Calculated properties

We ran r²SCAN on CaMgS2 (Cmcm) and found that its lowest zone-centre optic mode frequency (negative when imaginary) is -35.50 cm^-1.